SSiU (P4/nmm), (001) in-plane biaxial strain of +2.4%, no out-of-plane cell relaxation / LDA (VWN) / density of electronic states g(E) within roughly 0.2 eV on either side of the Fermi level 1.793 states/eV per atom / spin polarization near E_F 69.04 % / largest on-site spin moment 1.500 μB